DFT results

LaSb5O12(10-14) on a cubic CdS(110) substrate was studied in r2SCAN+rVV10 with HSE06 band edges, where its valence band offset Ev(film) − Ev(substrate) equals -1.38 eV and its conduction band offset Ec(film) − Ec(substrate) equals 1.22 eV. Within r2SCAN+rVV10 with HSE06 band edges, CaO2H2(0001) on a ZnO(10-10) substrate is found to have a valence band offset Ev(film) − Ev(substrate) of -1.56 eV and a conduction band offset Ec(film) − Ec(substrate) of 2.06 eV. cubic ZnS(110) on a PbS(110) substrate was studied in r2SCAN+rVV10 with HSE06 band edges, where its valence band offset Ev(film) − Ev(substrate) equals -1.10 eV and its conduction band offset Ec(film) − Ec(substrate) equals 1.86 eV. CaTe(100) on a CdTe(110) substrate was studied in r2SCAN+rVV10 with HSE06 band edges, where its valence band offset Ev(film) − Ev(substrate) equals -0.0451 eV and its conduction band offset Ec(film) − Ec(substrate) equals 0.688 eV. HgCdTe2(100) [zincblende (110)] on a Cu3NbSe4(110) substrate was studied in r2SCAN+rVV10 with HSE06 band edges, where its valence band offset Ev(film) − Ev(substrate) equals 0.295 eV and its conduction band offset Ec(film) − Ec(substrate) equals -1.42 eV. Fm-3m CaO(100) on P63/mmc BaNiO3(11-20) was studied in r2SCAN+rVV10 with HSE06 band edges, where its valence band offset Ev(film) − Ev(substrate) equals 1.46 eV and its conduction band offset Ec(film) − Ec(substrate) equals 3.57 eV. Within r2SCAN+rVV10 with HSE06 band edges, BeTe(110) on a K2HgO2(101) substrate, coincidence cell 3 is found to have a valence band offset Ev(film) − Ev(substrate) of -0.954 eV and a conduction band offset Ec(film) − Ec(substrate) of -1.86 eV. Pm-3m RbGeI3(110) on Pnma SrZrO3(001) was studied in r2SCAN+rVV10 with HSE06 band edges, where its valence band offset Ev(film) − Ev(substrate) equals 4.05 eV and its conduction band offset Ec(film) − Ec(substrate) equals -0.892 eV. Within r2SCAN+rVV10 with HSE06 band edges, Ia-3 Sc2O3(110) on P-4m2 Si3Ge(112) [diamond structure (110)] is found to have a valence band offset Ev(film) − Ev(substrate) of -3.61 eV and a conduction band offset Ec(film) − Ec(substrate) of 1.25 eV. Within r2SCAN+rVV10 with HSE06 band edges, R-3m Bi2Te3(0001) on Pmc21 AlGaN2(100) [wurtzite (11-20)] is found to have a valence band offset Ev(film) − Ev(substrate) of 0.828 eV and a conduction band offset Ec(film) − Ec(substrate) of -3.30 eV. Within r2SCAN+rVV10 with HSE06 band edges, Sb2Se3(100) on a SrTiO3(100) substrate is found to have a valence band offset Ev(film) − Ev(substrate) of 1.44 eV and a conduction band offset Ec(film) − Ec(substrate) of -0.551 eV. Within r2SCAN+rVV10 with HSE06 band edges, tetragonal GeO2(110) on a Ba2In2O5(100) substrate is found to have a valence band offset Ev(film) − Ev(substrate) of -3.00 eV and a conduction band offset Ec(film) − Ec(substrate) of -1.43 eV. Within r2SCAN+rVV10 with HSE06 band edges, KPrO2(0001) on a CsS(011) substrate (remark: 4f levels left out) is found to have a valence band offset Ev(film) − Ev(substrate) of -0.473 eV and a conduction band offset Ec(film) − Ec(substrate) of 1.85 eV. Within r2SCAN+rVV10 with HSE06 band edges, Gd3NbO7(100) on a Ca2Si(011) substrate (remark: 4f levels left out) is found to have a valence band offset Ev(film) − Ev(substrate) of -3.04 eV and a conduction band offset Ec(film) − Ec(substrate) of 0.539 eV. C2/c Nb2O5(111) on P21/m Zn3Mo2O9(10-2) was studied in r2SCAN+rVV10 with HSE06 band edges, where its valence band offset Ev(film) − Ev(substrate) equals -0.811 eV and its conduction band offset Ec(film) − Ec(substrate) equals -1.11 eV. Within r2SCAN+rVV10 with HSE06 band edges, ZnTe(110) on a ScPdSb(110) substrate is found to have a valence band offset Ev(film) − Ev(substrate) of -1.43 eV and a conduction band offset Ec(film) − Ec(substrate) of 0.205 eV. BaS3(100) on a La4O4Se3(100) substrate was studied in r2SCAN+rVV10 with HSE06 band edges, where its valence band offset Ev(film) − Ev(substrate) equals -0.574 eV and its conduction band offset Ec(film) − Ec(substrate) equals -0.351 eV. AlInAs2(100) [zincblende (110)] on a LaLuO3(100) substrate, coincidence cell 3 was studied in r2SCAN+rVV10 with HSE06 band edges, where its valence band offset Ev(film) − Ev(substrate) equals 2.83 eV and its conduction band offset Ec(film) − Ec(substrate) equals -2.33 eV. CuNbO3(110) on an Y2SiO5(10-1) substrate was studied in r2SCAN+rVV10 with HSE06 band edges, where its valence band offset Ev(film) − Ev(substrate) equals 2.13 eV and its conduction band offset Ec(film) − Ec(substrate) equals -2.19 eV. Within r2SCAN+rVV10 with HSE06 band edges, AlInP2(112) [zincblende (110)] on a WSe2(0001) substrate is found to have a valence band offset Ev(film) − Ev(substrate) of -0.674 eV and a conduction band offset Ec(film) − Ec(substrate) of 0.0977 eV. Within r2SCAN+rVV10 with HSE06 band edges, Im-3 IrAs3(110) on F-43m AlSb(110) is found to have a valence band offset Ev(film) − Ev(substrate) of 0.707 eV and a conduction band offset Ec(film) − Ec(substrate) of -0.118 eV. AgTcO4(001) on a TaON(100) substrate was studied in r2SCAN+rVV10 with HSE06 band edges, where its valence band offset Ev(film) − Ev(substrate) equals -1.18 eV and its conduction band offset Ec(film) − Ec(substrate) equals -1.74 eV. Within r2SCAN+rVV10 with HSE06 band edges, P4/nmm PbBrF(001) on P63/mmc InSe(0001) is found to have a valence band offset Ev(film) − Ev(substrate) of -1.94 eV and a conduction band offset Ec(film) − Ec(substrate) of 0.204 eV. Fm-3m MgO(100) on P4/nmm BiOF(001) was studied in r2SCAN+rVV10 with HSE06 band edges, where its valence band offset Ev(film) − Ev(substrate) equals 1.14 eV and its conduction band offset Ec(film) − Ec(substrate) equals 3.63 eV.